DFT results

Q: What does rev-vdW-DF2 give for the transition state for diffusion of H into the N-terminated ε-TaN(10-11) surface (1.2 H atoms/nm², between its most stable site on the surface and that up to 2.15 Å deep)?
A: The height of H above the clean surface's top atoms is -1.10 Å, the distance from H to the nearest Ta is 1.85 Å, the distance from H to the nearest N is 2.17 Å and the Bader charge of H is -0.55 e.

Task: estimate the one-shot HSE06 on r²SCAN+rVV10 orbitals and geometries result for an unsupported (110) slab of rutile GeO2 (space group P42/mnm) containing 4 cation layers (2 by 1 cell, top and bottom faces each with 1 × (peroxidic O added) per 36 Å² cell) (remark: not checked against measurements).
Answer: surface energy (mean of both faces, relative to the crystal and free O2 at 0 K) 1.7 J/m2, energy relative to the bulk rutile (P42/mnm) phase and free O2 at 0 K 478.7 meV per cation, energy change from the bare film (per O added as a peroxide, taking up O2, negative if favorable) 1.534 eV and change in ionisation energy from the bare film (from the bulk band edge, mean of both faces) 0.13 eV

Q: What does B3LYP-D4/C-PCM give for the second intermediate in the cleavage of the Si–N bond of the SiBN cluster model SiF3-NHBH2 by HF2⁻ in aqueous solution (3 further explicit waters, etchant at 1 mol/L, associative path; at this point: adduct)?
A: The Si-N distance (bond to the leaving group) is 1.984 Å.

Q: What does r²SCAN on HSE06 geometries give for a silicon dopant on a boron site neighboring a missing boron atom (Si_{B}–v_{B}) in zinc-blende boron nitride (charge -1, spin 1/2, about Cs symmetry, nucleus: N with 2 B at 1.47 Å and 1 Si at 1.62 Å, 2.64 Å from the atom with the most spin)?
A: The quadrupole coupling eQVzz/h of ¹⁴N is -2.51 MHz and the net spin on the atom (in its Voronoi cell) is 0.030 electrons.

Q: What does r²SCAN+rVV10//rev-vdW-DF2 give for the reaction H2* → 2 H* on Si-terminated C54-TiSi2(111) precovered with 17.6 H per nm² (in-plane cell area 1.36 nm²) (remark: the same calculation in rev-vdW-DF2 missed its lab check on clean surfaces' barriers; the surface itself rearranges; the layer has a lower arrangement that the search missed; the barrier may be too high, as the path starts above the reactants' lowest state; the layer rearranges into a higher form than its reference, and a lower one may exist; the search may have missed a lower arrangement of the layer; may include a further rebuilding of the surface; DFT didn't follow the whole path)?
A: The activation barrier from the adsorbed reactant is 0.56 eV and the reverse activation barrier from the separately adsorbed products is 1.09 eV.

Task: estimate the rev-vdW-DF2 result for SiCH3 adsorbed on Si-terminated IrSi(011) (axes b < a < c) precovered with 12.7 Si per nm² (1.57 nm² cell) (remark: this method missed its lab check on clean surfaces; the surface itself rearranges).
Answer: formation energy (against CH4(g), SiH4(g) and H2(g)) -0.37 eV and change in adsorption energy from the clean surface (positive if weaker) 0.52 eV

Q: What does r²SCAN+rVV10 give for a wurtzite Al0.67Sc0.33N(0001) film sandwiched between two Pt(111) electrodes under short-circuit boundary conditions (8 cation planes thick, ordered alloy with zigzag chains of the rarer cation, fcc Pt strained to fit the film, abrupt single-domain model, with 1 N removed and 1 O added for each outermost cation at its top interface, polarized away from the top interface) (remark: the same calculation in HSE06 missed its lab check)?
A: The electron barrier (interface that the polarization points away from) is 1.80 eV, the electron barrier (interface that the polarization points toward) is 2.20 eV, the hole barrier (interface that the polarization points away from) is 1.58 eV and the hole barrier (interface that the polarization points toward) is 1.18 eV.

Task: estimate the r²SCAN+rVV10 result for a silver interstitial (Ag_{i}) in cubic cadmium telluride.
Answer: Bader charge of the Ag atom (defect charge +1) 0.18 e

Q: What does DD-r²SCAN give for an antimony dopant on an aluminum site (Sb_{Al}) in rhombohedral lanthanum aluminate (N↑ − N↓ equivalent to 0 μB at q = +2 and 1 μB at q = +1) (remark: one charge is never the lowest (negative U))?
A: The transition level above valence band (+2/+1) is 5.61 eV and the transition level below conduction band (+2/+1) is 0.63 eV.

Task: estimate the PBEsol on r²SCAN geometries result for Re migration by the vacancy mechanism in RuAl (Pm-3m) (on Al's site, paired with a vacancy of Al) (remark: not checked against measurements; the vacancy wasn't relaxed in its final electronic state; in the lowest pair an atom of Ru has filled the Al vacancy and left its own site empty).
Answer: solute-vacancy binding energy (positive if they attract) 0.17 eV

Q: What does harmonic transition-state theory on rev-vdW-DF2 give for the surface reaction CH3CH2OH(ads) → CH3CH2O(ads) + H(ads) on Cp-covered Mo(110) (2.3 Cp nm⁻²) (in-plane cell area 1.75 nm²) (remark: this method missed its lab check on clean surfaces' barriers; any barrier to entering the layer is left out)?
A: The log10 of the reaction probability per collision from the gas (300 °C, if the layer doesn't block it) is 0.0.

Q: What does all-electron r²SCAN ΔSCF on r²SCAN+rVV10 geometries give for a C atom (bonded to H, C and S; one of 2 alike) of gaseous thiophene (molecule in isolation)?
A: The core-level C 1s binding-energy shift (relative to C bonded to 4 H in gaseous CH4) is -0.14 eV.